Calculated properties

When a (001)-oriented Ta3Nb8 surface (space group #12) (12.4 Å slab) is calculated with SOGGA, the workfunction is 3.80 eV. When a (110)-oriented AgSnBi surface (space group #107) (11.9 Å slab) is calculated with hybrid DFT (HSE06) (remark: doubtful: it includes the strain energy of another functional's geometry), the surface energy per unit area is 0.35 J/m^2. We ran hybrid DFT (HSE06) on Fe3Ni (space group #166) and found that its calculated bandgap is 0.00 eV. When iridium on the platinum site (Ir_Pt) in MgLaPt (space group #129) (1 in every 8 substituted) is calculated with DFT-PBEsol, the density of states within about 0.4 eV of the Fermi energy is 0.655 states/eV per atom. We ran DFT (r2SCAN) on boron on the carbon site (B_C) (site 2 of 3) in Nb8C3N5 (space group #38) (1 in every 6 substituted) and found that its ΔE_sub is 1.43 eV. When a neutral germanium vacancy defect (Vac_Ge) in Hf4AuGeN2 (space group #187) (32 atoms/cell) is calculated with OFR2, the density of states within about 0.4 eV of the Fermi energy is 0.427 states/eV per atom. When chlorine on the sulfur site (Cl_S) in Y2SiS (space group #141) (doped with 25% chlorine) is calculated with LAK, the density of states within about 0.4 eV of the Fermi energy is 0.172 states/eV per atom. When manganese on the nickel site (Mn_Ni) in LaNi2Al5 (space group #71) (1 in every 8 substituted) is calculated with MACE-MPA-0 (machine-learned potential), the ΔE_sub is 1.41 eV. We ran DFT (r2SCAN) on a (100)-oriented Ca2Pd2In3 surface (space group #12) (9.5 Å slab) and found that its workfunction is 3.39 eV. When a (100)-oriented vanadium(II) oxide surface (space group #129) (9.8 Å slab) is calculated with hybrid DFT (HSE06), the density of states within about 0.2 eV of the Fermi energy is 0.088 states/eV per atom. We ran DFT (r2SCAN) on Ba2TiSnO6 (space group Fm-3m) and found that its elastic Debye temperature θD is 559.6 K. We ran r2SCAN+D3(BJ) on VCl2I (space group #38) and found that its degree of spin polarisation around EF is 98.08 % and its maximum spin magnetic moment on a single atom is 1.874 μ_B. We ran HSEsol on a (10-11)-oriented zinc metagermanate ilmenite surface (8.2 Å slab) (remark: doubtful: it includes the strain energy of another functional's geometry) and found that its surface energy per unit area is 1.56 J/m^2. When a neutral bismuth vacancy defect (Vac_Bi) in Mg4PdBi (space group #15) (24 atoms/cell) is calculated with r2SCAN+SOC, the density of states within about 0.4 eV of the Fermi energy is 0.341 states/eV per atom. When neutral boron in an interstitial position (B_i) in LaMnSiN (space group #129) (vs. pure elements, 32 atoms/cell) is calculated with DFT-PBEsol, the energy of formation is -0.14 eV. When a two-dimensional (2D) nanosheet of LiH2N (space group #15) (1-layer) is calculated with r2SCAN+D3(BJ), the ionization potential (IP) is 4.60 eV. We ran BLYP on a neutral tungsten vacancy defect (Vac_W) (site 3 of 3) in HfW3N2 (space group #99) (24 atoms/cell) and found that its density of states within about 0.4 eV of the Fermi energy is 0.480 states/eV per atom. We ran DFT (r2SCAN) on neutral boron in an interstitial position (B_i) in Au4In10Bi (space group #2) (vs. pure elements, 30 atoms/cell) and found that its energy of formation is 2.44 eV. We ran DFT-PBEsol on phosphorus on the germanium site (P_Ge) in GeSi6C (space group #160) (1 in every 4 substituted) and found that its density of states within about 0.4 eV of the Fermi energy is 0.143 states/eV per atom. We ran DFT-PBEsol on a (100)-oriented UVC2 surface (space group #62) (13.8 Å slab) and found that its surface energy per unit area is 3.58 J/m^2. When aluminum on the tin site (Al_Sn) (next to 6 Pd and 3 Pt) in PdPtSn (space group #189) (1 in every 9 substituted) is calculated with DFT-PBEsol (remark: doubtful: it relaxed to a cell whose proportions differ from the given one's by over 8%), the ΔE_sub is -0.74 eV. We ran hybrid DFT (HSE06) on the (110) surface of Cd2ZnSe3 (space group Cmc21) (12.3 Å film) and found that its surface energy per unit area is 0.27 J/m^2. When magnesium on the scandium site (Mg_Sc) (8-fold site) in Sc3Pd4Ag (space group #166) (1 in every 12 substituted) is calculated with DFT-PBEsol, the density of states within about 0.4 eV of the Fermi energy is 0.591 states/eV per atom. When phosphorus on the oxygen site (P_O) (site 2 of 4) in ScCu4In3O8 (space group #10) (1 in every 16 substituted) is calculated with vdW-DF-cx (remark: doubtful: the moment doesn't fit the electron count, so bands are partly filled on this k-mesh), the total magnetic moment per cell is 0.885 μ_B and the maximum spin magnetic moment on a single atom is 0.277 μ_B.